Zr2Ta5C7 (P-1); revPBE; density of states within about 0.4 eV of the Fermi energy 0.289 states/eV per atom
ordered Ta0.875Nb0.125 (Im-3m); DFT-PBE; density of states within about 0.4 eV of the Fermi energy 1.327 states/eV per atom
ordered Si0.5Sn0.5 (R3m), arsenic substituting for tin (next to 4 Sn), 1-in-16 replacement; DFT-PBEsol; density of states within about 0.4 eV of the Fermi energy 0.170 states/eV per atom
SnMoS2Se2 (P3m1); r²SCAN+rVV10; density of states within about 0.4 eV of the Fermi energy 0.208 states/eV per atom
delta-Pd2Al3, zinc substituting for aluminum (6-fold site), 1-in-18 replacement; DFT-PBE; density of states within about 0.4 eV of the Fermi energy 0.262 states/eV per atom
ordered Sn0.25Si0.25Ge0.5 (R3m), indium substituting for silicon (site 2 of 2), 1-in-8 replacement; DFT-r2SCAN; density of states within about 0.4 eV of the Fermi energy 0.105 states/eV per atom
ordered Mg0.5Cd0.5Sc2Al (R-3m), indium substituting for magnesium, 1-in-4 replacement; DFT-PBE; density of states within about 0.4 eV of the Fermi energy 0.665 states/eV per atom
CaZn2Sb2 (P-3m1), tellurium substituting for antimony, 1-in-12 replacement; LAK; density of states within about 0.4 eV of the Fermi energy 0.166 states/eV per atom